DFT results

SnPbGe2 (#26), biaxial ε∥ = +1.6%, (001) plane by r2SCAN -> longest Sn bond length in the first coordination shell 2.696 Å, εzz (z normal to the (001) plane) -0.571 %
AlSn3Cu2 (Fmm2), -1.2% uniaxial strain along [010] by r2SCAN -> longest Sn bond length in the first coordination shell 3.513 Å, average transverse strain 0.379 %
SnGe (Pmna), -1% uniaxial strain along [010] by r2SCAN -> longest Sn bond length in the first coordination shell 2.811 Å, average transverse strain 0.233 %
Sn5Ge4Si (#44) by r2SCAN -> longest Sn bond length in the first coordination shell 2.778 Å
Rh2Sn3Pb (#42), under 6 GPa by r2SCAN -> longest Sn bond length in the first coordination shell 3.557 Å, change in cell volume -4.588 %
Ag10InSn (#12), biaxial ε∥ = +1.5%, (001) plane by r2SCAN -> longest Sn bond length in the first coordination shell 3.046 Å, εzz (z normal to the (001) plane) -2.596 %
SnGe5P6 (#8), under 6 GPa by r2SCAN+D3(BJ) -> longest Sn bond length in the first coordination shell 2.564 Å, change in cell volume -10.62 %
CdPb3Sn2S6 (#6), under 1.5 GPa by PBEsol -> longest Sn bond length in the first coordination shell 3.039 Å, change in cell volume -2.679 %
HfSn2 (Cmcm), -2.25% biaxial strain in the (001) plane by r2SCAN -> longest Sn bond length in the first coordination shell 3.551 Å, εzz (z normal to the (001) plane) 2.209 %
SnGeSTe (#6), biaxial ε∥ = +0.5%, (100) plane by PBEsol -> longest Sn bond length in the first coordination shell 3.220 Å, εzz (z normal to the (100) plane) -0.406 %
Ag5Sn (#5), biaxial ε∥ = -1%, (100) plane by r2SCAN -> longest Sn bond length in the first coordination shell 2.986 Å, εzz (z normal to the (100) plane) 1.319 %
SnSi2 (#74) by r2SCAN -> longest Sn bond length in the first coordination shell 2.754 Å